First-principles data

Task: estimate the WC result for t-hafnium(IV) oxide (remark: doubtful).
Answer: harmonic mean of the directional hole effective masses 1.186 m_0

Q: What does rVV10 give for carbon bisulfide (CS2) (space group No. 60)?
A: The harmonic mean of the directional hole effective masses is 1.001 m_0.

Task: estimate the DFT (LDA) result for InAl3P3Sb (space group Pmm2) (+2% uniaxial strain along [001], other dimensions held) (remark: doubtful).
Answer: harmonic mean of the directional hole effective masses 0.228 m_0

Task: estimate the DFT-r2SCAN result for SnGeSe2 (space group Pmn21).
Answer: harmonic mean of the directional hole effective masses 0.279 m_0

Task: estimate the HLE17 result for C16H22N2O4S (space group No. 1) (at 2 GPa).
Answer: harmonic mean of the directional hole effective masses 1.289 m_0

Task: estimate the DFT-PBEsol result for KHSO3 (space group P-1) (remark: doubtful).
Answer: harmonic mean of the directional hole effective masses 4.320 m_0

Task: estimate the PBEsol+D3 result for ordered Si0.375Ge0.625O2 (space group No. 1) (at 3 GPa) (remark: doubtful).
Answer: harmonic mean of the directional hole effective masses 3.711 m_0

Task: estimate the DFT-r2SCAN result for the barium cadmium fluoride Ba2CdF6 (space group No. 139) (remark: doubtful).
Answer: harmonic mean of the directional hole effective masses 4.101 m_0

Q: What does rev-vdW-DF2 give for SnSbF5 (space group No. 1) (remark: doubtful)?
A: The harmonic mean of the directional hole effective masses is 3.759 m_0.

Q: What does DFT-HSE06 give for the magnesium copper aluminum sulfide Mg2CuAlS4 (space group No. 121) (on the lattice of Mg2CuAlSe4) (remark: doubtful)?
A: The harmonic mean of the directional hole effective masses is 3.503 m_0.

Task: estimate the HLE17 result for the magnesium mercury zinc telluride MgHg2Zn3Te6 (space group No. 25) (at 1 GPa).
Answer: harmonic mean of the directional hole effective masses 0.290 m_0

Task: estimate the GLLB-SC result for TlAsP2S6 (space group No. 4) (remark: doubtful).
Answer: harmonic mean of the directional hole effective masses 2.372 m_0

Task: estimate the rVV10 result for C4H12Br6O4Ta2 (space group No. 2) (at 1 GPa) (remark: doubtful).
Answer: harmonic mean of the directional hole effective masses 3.295 m_0

Q: What does TASK give for the iridium gold sulfide IrAuS4 (space group No. 10) (+2.25% biaxial strain in the (001) plane, other dimensions held) (remark: doubtful)?
A: The harmonic mean of the directional hole effective masses is 0.814 m_0.

Q: What does DFT-PBEsol give for 2H-YCuO2 (-3% biaxial strain in the (0001) plane) (remark: doubtful)?
A: The harmonic mean of the directional hole effective masses is 7.586 m_0.

Task: estimate the BEEF-vdW result for n-decane (C10H22) (at 1 GPa) (remark: doubtful).
Answer: harmonic mean of the directional hole effective masses 1.471 m_0

Q: What does optB88-vdW give for Sc2Bi2Sb2Se9 (space group No. 8)?
A: The harmonic mean of the directional hole effective masses is 0.368 m_0.

Q: What does DFT-PBEsol give for AlGaS2Te (space group No. 25) (+4.5% shear strain between [100] and [001]) (remark: doubtful)?
A: The harmonic mean of the directional hole effective masses is 1.761 m_0.

Task: estimate the AM05 result for BaPbAl4Se4Te4 (space group No. 21).
Answer: harmonic mean of the directional hole effective masses 0.489 m_0 and median ħω of optical transitions 4.325 eV

Q: What does r2SCAN+D3(BJ) give for C8H7BrO2 (space group No. 2) (at 4 GPa) (remark: doubtful: two programs disagree under rVV10)?
A: The harmonic mean of the directional hole effective masses is 2.079 m_0.

Task: estimate the DFT-PBEsol result for ordered Mg0.25Cd0.75Se0.25Te0.75 (space group No. 38).
Answer: harmonic mean of the directional hole effective masses 0.209 m_0

Task: estimate the DFT-PBEsol result for GdAgOTe (space group No. 129) (remark: doubtful).
Answer: harmonic mean of the directional hole effective masses 0.323 m_0

Q: What does DFT-r2SCAN give for Hf2N2Se (space group No. 194) (+1.6% biaxial strain in the (0001) plane, other dimensions held)?
A: The harmonic mean of the directional hole effective masses is 0.423 m_0, the elastic strain energy is 9.693 meV atom⁻¹ and the direction-averaged in-plane stress σ_ip (positive for tension) is 6.487 GPa.

Q: What does TASK give for Si2H2Cl4 (space group No. 14) (remark: doubtful)?
A: The harmonic mean of the directional hole effective masses is 6.424 m_0.

Task: estimate the MS2 result for Cd6S2SeTe3 (space group Cm).
Answer: harmonic mean of the directional hole effective masses 0.222 m_0

Task: estimate the DFT (LDA) result for ordered Ba2SiN2BrI0.5Cl0.5 (space group No. 1) (remark: doubtful).
Answer: harmonic mean of the directional hole effective masses 4.103 m_0

Task: estimate the TPSS result for ordered In0.4Al0.6P (space group No. 160) (+2% biaxial strain in the (0001) plane).
Answer: harmonic mean of the directional hole effective masses 0.315 m_0

Task: estimate the DFT-r2SCAN result for PbGeSi4N8 (space group No. 82) (+3% shear strain between [100] and [001]) (remark: doubtful).
Answer: harmonic mean of the directional hole effective masses 1.434 m_0

Q: What does DFT-PBEsol give for SnSi5C6 (space group No. 146)?
A: The harmonic mean of the directional hole effective masses is 0.647 m_0.

Q: What does DFT-PBEsol give for double perovskite strontium yttrium tantalate (remark: doubtful)?
A: The harmonic mean of the directional hole effective masses is 3.642 m_0.

Task: estimate the DFT-r2SCAN result for ordered Sc0.2In0.4Al0.4N (space group No. 160).
Answer: harmonic mean of the directional hole effective masses 0.511 m_0

Q: What does r2SCAN+D3(BJ) give for FeGaI6 (space group Cm)?
A: The harmonic mean of the directional hole effective masses is 1.141 m_0 and the largest on-site spin moment is 3.691 Bohr magnetons.